First-principles data

DFT (LDA) predicts that a 2D sheet of tetragonal tin copper oxide (SnCuO2) (space group #99) (thickness 1 layer) (remark: doubtful) has a cleavage energy of 0.44 J m⁻².